Simulation summary

Calculations on Ba$_2$Sr$_2$Cu [#123] with r²SCAN yield a density of electronic states g(E) within roughly 0.2 eV on either side of the Fermi level of 0.953 states/eV per atom, a free-carrier plasma energy averaged over all directions of 2.424 eV, a free-carrier plasma energy in the ab plane of 2.411 eV, an unscreened plasma frequency along c of 2.449 eV, a product of resistivity and electron mean free path, averaged over directions of 31.06 10⁻¹⁶ Ω m² and a ρ$_{0λ}$ within the basal plane of 32.74 10⁻¹⁶ Ω m².
Calculations on HfNi$_2$Si$_2$ [#139] with HSE yield a density of electronic states g(E) within roughly 0.2 eV on either side of the Fermi level of 0.333 states/eV per atom.